Simulation summary

NaCu$_2$CaYS$_4$ [P-42m, tetragonal]; DFT-PBEsol (remark: doubtful: the cell and its end members may not have kept one structure); enthalpy of mixing ΔH$_{mix}$ from the P-43m end members Na$_3$CaYS$_4$ and Cu$_3$CaYS$_4$ -33.87 meV/atom
Na$_2$CuCaYS$_4$ [P-42m, tetragonal]; DFT-r2SCAN (remark: doubtful: the cell and its end members may not have kept one structure); enthalpy of mixing ΔH$_{mix}$ from the P-43m end members Na$_3$CaYS$_4$ and Cu$_3$CaYS$_4$ -21.99 meV/atom